According to G₀W₀@r2SCAN, Na3Fe3TiO8 in P2/m (start: r²SCAN) has a band gap by G0W0 from r2SCAN of 2.84 eV, a least direct gap within one spin by G0W0 from r2SCAN of 2.87 eV, a splitting of the conduction edge between the spins by G0W0 from r2SCAN of 0.00 eV and a splitting of the valence edge between the spins by G0W0 from r2SCAN of 0.00 eV.